Calculated properties

RPBE on r2SCAN geometries predicts that Ni hopping between interstitial positions in hexagonal HfB2 [P6/mmm] (remark: not checked against measurements; may not be converged with the cell's size) has a formation energy of the highest transition state for Ni migration, referenced to bulk Ni of 8.01 eV.